DFT results

[HSE06 on r²SCAN geometries] 4H-SiC (P63mc) with N on 6.25% of the C sites (3.0×10²¹ cm⁻³), periodic array of neutral dopants, site beside 4 Si (quasi-cubic), at the undoped r2SCAN lattice, site symmetry 3m, no spin-orbit coupling (remark: this method missed its lab check; another form is close in energy, and other methods may prefer it): electron effective mass from the plasma frequency (undoped host, rigid bands, same n) = 0.497 m_0, unscreened plasmon energy of the undoped host at matched electron density in the rigid-band approximation (RBA) = 2.90 eV
[B2GP-PLYP-D3(BJ)//ωB97X-D3(BJ)] gas-phase dissociative electron attachment e⁻ + BMe2(O2CH) → BMe2⁻ + O2CH (remark: not checked against measurements): thermodynamic threshold energy at 0 K = 5.78 eV
[transition-state theory on r²SCAN+rVV10 (no better than guessing on published processes)] bare W(110) versus amorphous Si3N4 with 4.3 NH2 and 4.3 NH per nm², initial uptake of HfCl4 after the inhibitor HCOOH (100 Pa; a full layer wherever it stays), precursor at 10 Pa (remark: this method missed its lab check on sticking probabilities; first steps on ideal surfaces, not a film's selectivity; one patch of a glass that a learned potential made; the slab has a lower form; this approach missed its lab check on selectivity; uptake on Si3N4 may be too high; uptake on W(110) may be too high): log10[uptake rate on W(110) / uptake rate on Si3N4] at 150 °C = 0.0
[r²SCAN+rVV10] single Ta atom on freestanding pristine monolayer SnS2 in the 1T phase, at its most stable site (remark: a lower state that displaces an atom of the sheet isn't counted): normal distance to the central plane of the 2D layer = 0.34 Å, net Bader charge of Ta = 2.06 e, Hirshfeld moment on Ta = 0.27 μB, total magnetization = 1 μB, closest Ta–S distance = 2.35 Å
[RPBE//rev-vdW-DF2] AlF3* on Ru(0001) (remark: the same calculation in rev-vdW-DF2 missed its lab check): adsorption energy (negative values indicate binding) = -0.83 eV, formation energy relative to Al(s), HF(g) and H2(g) = -4.34 eV
[LAK on r²SCAN geometries] amorphous In-Ga-Zn oxide (In:Ga:Zn = 1:2:1), Zn atom (bonded to 4 O; to 5 O without the defect; 2.53 Å from the defect) at an O vacancy holding one H (charge -1; as H on metal; the missing O was bonded to 1 In, 1 Ga and 1 Zn; nearest metals Ga at 1.7 Å, In at 2.1 Å, Zn at 2.5 Å, Ga at 2.9 Å and Ga at 3.1 Å) (remark: such values missed their lab check; a learned potential made the glass; it may ionize in a larger cell; metals trap two of the electrons, and in HSE06 such forms are almost never as stable as charge +1): C_Q(⁶⁷Zn) = -32.0 MHz
[HSE06-D3(BJ)//r²SCAN+rVV10] amorphous MoO3 with an OH density of 4.1 nm⁻², as a model of native Mo oxide, (cyclopentadienyl)tris(dimethylamido)hafnium adsorbed, A = 1.46 nm² per cell (remark: not checked against measurements; an electron probably moves on adsorption; its electronic state is in doubt; one patch of a glass that a learned potential made): molecular adsorption energy, E(surface + molecule) − E(surface) − E(molecule) = -1.51 eV
[CCSD(T)//ωB97X-D3(BJ)] gaseous GeHF3, name: trifluorogermane (remark: not checked against measurements): adiabatic ionisation energy = 13.32 eV, adiabatic electron affinity (AEA) = 0.44 eV, first VDE of the corresponding monoanion = 2.91 eV
[DD-PBE0] substitutional F on the O site in amorphous In-Ga-O (In:Ga = 1:1), O site with bonds to Ga (1.84, 1.84 Å) and In (2.18 Å) before defect formation, ε_F at the CBM, μ = ½E(F2) and ½E(O2) (remark: a learned potential made the glass; not checked against measurements; one site in one model): formation energy in charge state +1 = 0.09 eV, formation energy in charge state -1 = 0.61 eV
[transition-state theory on r²SCAN+rVV10] clean W(110), reaction Mo(CO)6 → Mo(CO)5* + CO* at a full inhibitor layer of butanal (bound by butanal → C4H7O* + ½ H2; 4.0 per nm²), A = 1.48 nm², P = 10 Pa (remark: not checked against measurements; from a constrained structure, not a true saddle; the inhibitors move aside, over an unknown barrier; the product can fall back, so it assumes a further step that takes 1 s; with estimated vibrations): base-10 logarithm of the per-site net rate in s⁻¹ at 150 °C, assuming no competing reactions = -10.8, base-10 logarithm of the per-site net rate in s⁻¹ at 250 °C, assuming no competing reactions = -9.3, base-10 logarithm of the per-site net rate in s⁻¹ at 350 °C, assuming no competing reactions = -9.6
[LC-ωPBE] an As dangling bond (backed by one As, one Ga and one In) near the interface of Al2O3 on As-terminated In0.5Ga0.5As(001), 1.4 Å into the In0.5Ga0.5As from interface 2, the lower As-terminated (001) face of In0.5Ga0.5As against Al2O3, total charge 0, reaction: As• + NH3 → As-NH2 + H (remark: one path at one site in one model; the bonds that change differ from those named; the released atom ends up bonded, not free; the products have a lower arrangement; not checked against measurements): final-state energy relative to the isolated neutral dangling bond and gas-phase NH3 = -0.51 eV
[r²SCAN+rVV10] amorphous SiO2 with 4.1 OH per nm², reaction O-H* + Mo(C6H6)2 → O-Mo(C6H6)(C6H6·H)* at a full inhibitor layer of acetic acid (bound by AcOH + OH* → C2H3O2* + H2O; 3.4 per nm²), less one molecule per cell,, 1.45 nm² cell (remark: an unconfirmed saddle; one patch of a glass that a learned potential made; the slab has a lower form): Bader charge of the reacting O atom at the transition state = -1.47 e, Bader charge of the reacting H atom at the transition state = 0.46 e, Bader charge of the reacting Mo atom at the transition state = 1.23 e, Bader charge of the reacting C atom at the transition state = -0.17 e
[DFT-HSE06] O vacancy with added NH near the interface of amorphous SiO2 on amorphous InGaZnO4, within non-crystalline InGaZnO4, 6.4 Å from interface no. 1 (remark: one site in one model; the passivant doesn't stay bonded at the defect; this method missed its lab check): A_iso(14N) of the atom with the highest spin population, q = +3 = 35.9 MHz
[DFT-PBEsol] polar Pca2₁ phase of ZrO2 with 6.25 cat.% Ge, (001)-oriented film at -1% epitaxial strain, biaxial, one Zr30Ge2O64 special quasirandom structure, uniform switching in which polar layers become spacers and vice versa (remark: the same calculation in r2SCAN+rVV10 missed its lab check; real films switch at far lower fields): intrinsic coercive field from max. dE/dP along the path, forward switching = 6.0 MV/cm, E_c,int from the path's maximum slope, backward direction = 6.5 MV/cm
[DFT-PBEsol] Pt3Al (P4/mbm), DFT-r2SCAN optimised crystal structure: areal ballistic conductance for transport normal to the (001) plane = 0.408 ×10¹⁵ S/m², areal ballistic conductance for transport normal to the (100) plane = 0.543 ×10¹⁵ S/m², areal ballistic conductance for transport normal to the (110) plane = 0.546 ×10¹⁵ S/m², areal ballistic conductance for transport normal to the (101) plane = 0.525 ×10¹⁵ S/m², areal ballistic conductance for transport normal to the (111) plane = 0.529 ×10¹⁵ S/m²
[r²SCAN+rVV10] Sb adatom on a freestanding 2H-WSe2 monolayer (remark: not checked against measurements): ΔE_f (q = 0, solid Sb reference) = 2.54 eV